First-principles data

formula, space group, case, theory, result, experiment
hexagonal NbZr2Te3, P-62m, -, r²SCAN+rVV10, density 7.88 g/cm³; energy above competing phases 126 meV/atom; cohesive energy 5.15 eV/atom; states at Fermi level 0.72 per eV per atom, -
Ta3Co2Pd2, I4/mmm, no spin, r²SCAN, density 14.18 g/cm³; cohesive energy 6.08 eV/atom; states at Fermi level 0.777 per eV per atom, -
AgPSF2, P21/c, -, r²SCAN, density 3.83 g/cm³; energy above competing phases 44 meV/atom; cohesive energy 3.60 eV/atom, -
Sr3Mg4ON4, C2/m, -, r²SCAN, density 4.00 g/cm³; energy above competing phases 31 meV/atom; cohesive energy 4.04 eV/atom, -
h-InMnO3, P63cm, -, r²SCAN, density 6.29 g/cm³; energy above competing phases -9 meV/atom; cohesive energy 4.80 eV/atom, -
monoclinic Mo3Sm2O12, C2/c, -, HSE06, density 5.35 g/cm³; energy above competing phases 24 meV/atom, Mo3Sm2O12 (phase not stated): density = 5.36 g/cm³
triclinic HfMn7Ag8F48, P-1, -, r²SCAN+U, density 4.67 g/cm³; energy above competing phases 15 meV/atom, -
La4Ga3, I-43d, -, r²SCAN, density 6.14 g/cm³; energy above competing phases 78 meV/atom; cohesive energy 4.00 eV/atom; states at Fermi level 0.88 per eV per atom, -
triclinic Pt5RhGe2, P-1, -, r²SCAN, density 16.85 g/cm³; energy above competing phases 23 meV/atom; cohesive energy 5.53 eV/atom; states at Fermi level 0.68 per eV per atom, -
monoclinic TlHg2Ca4KC16, C2/m, -, r²SCAN+rVV10, density 4.45 g/cm³; energy above competing phases 47 meV/atom; cohesive energy 5.86 eV/atom; states at Fermi level 0.24 per eV per atom, -
tetragonal ZrH2, -, -, r²SCAN, density 5.64 g/cm³; energy above competing phases -58 meV/atom; states at Fermi level 0.18 per eV per atom, density = 5.6 g/cm³ (298 K)
SmNiGa, Pnma, -, r²SCAN, density 8.36 g/cm³; energy above competing phases -16 meV/atom; states at Fermi level 0.59 per eV per atom, -
tetragonal Zr2Si2AsTe, P4mm, -, r²SCAN, density 6.23 g/cm³; energy above competing phases 53 meV/atom; cohesive energy 5.14 eV/atom; states at Fermi level 0.29 per eV per atom, -
cubic Mo3Fe2O12, Ia-3d, -, r²SCAN+U, density 3.77 g/cm³; energy above competing phases 60 meV/atom, -
tetragonal In2CuTlS4, I-42m, -, PBEsol, density 5.17 g/cm³; energy above competing phases 146 meV/atom, -
K4Sc2S5, P21/c, -, r²SCAN+rVV10, density 2.37 g/cm³; energy above competing phases 69 meV/atom; cohesive energy 4.27 eV/atom, -